ZnCa2BN3 [I4/mmm]
functional: MACE-MPA-0 (machine-learned potential)
remark: doubtful: the cell and its end members may not have kept one structure
formation energy referenced to the P4/mmm phases of Ca3BN3 and Zn3BN3: 20.01 meV per atom